Calculated properties

triclinic HgBO2 in P-1 by r²SCAN+rVV10 => formation energy -1.71 eV/atom